HISS predicts that Au on Si's site with added H near the interface of SiO2 on Si(001) (3.6 Å into the Si from interface 1) (remark: one site in one model; not checked against measurements) has an Et − Ev (+1/0), Si of 0.01 eV and an Et − Ev (0/-1), Si of 0.99 eV.

hybrid DFT (HSE06) gives substitutional N_Si near the interface of Si₄O₅N₂ with an Si(001) substrate (7.3 Å deep in Si, measured from interface 1) (remark: one site in one model; this method missed its lab check) an Et − Ev (+1/0), Si of 0.21 eV and an Et − Ev (0/-1), Si of 0.90 eV.